alpha-Al2O3, Pd_Al, charge 0, spin 1/2, about C1 symmetry, nucleus: Al with 6 O at 1.85 to 1.98 Å, 2.81 Å from the atom with the most spin; r2SCAN on HSE06 geometries; ²⁷Al quadrupolar coupling constant 1.48 MHz; spin-up minus spin-down electron count in the atom's Voronoi cell -0.002 electrons
wurtzite AlN in P63mc, Si on Al's site next to interstitial N, charge -1, spin 1/2, about C1 symmetry, nucleus: Al with 4 N at 1.89 to 1.91 Å, 2.69 Å from the atom with the most spin; r2SCAN on HSE06 geometries (remark: this charge is never the stable one); ²⁷Al quadrupolar coupling constant -1.42 MHz; spin-up minus spin-down electron count in the atom's Voronoi cell 0.090 electrons